Calculated properties

| Compound | Functional | Remark | Ead, free-atom reference (negative for exothermic adsorption) [eV] |
|---|---|---|---|
| a single Ru adatom on Cu(111) with Mo in a quarter of its top layer | RPBE | the same calculation in r2SCAN+rVV10 missed its lab check on metal adatoms; the adatom is metastable, as it's lower once it enters or rearranges the surface; the added element's arrangement is assumed | -4.671 |